ZrNb2Pt (Ama2, orthorhombic)
functional: DFT-r2SCAN
average distance d_avg from Zr to the 14 nearest atoms: 3.058 Å